First-principles data

compound	system	theory	remark	d_C-H [angstrom]	d_C-O [angstrom]	bond distance R(C–C) [angstrom]	height h above the top non-H atom of the adsorbate-free slab [angstrom]
α-cristobalite SiO2(101) surface with 4.9 single silanol groups per nm²	C atom (bonded to H, O and 2 C; one of 4 alike) of intact adsorbed Hf(OiPr)4, 0.61 nm⁻² coverage	r2SCAN+rVV10	at best metastable, as a reacted form is lower	1.10	1.41	1.52	4.6